carbon dioxide (CO2) in Pa-3, No. 205
functional: CCSD(T) on pairs of molecules (with Hartree-Fock, MP2 and D4 for the rest)
CCSD(T) lattice energy: 28.8 kJ/mol